crystal, symmetry, method, shear modulus of elasticity [GPa], Young's modulus E [GPa]
YZrSn, Pnma, DFT (r2SCAN), 44, 112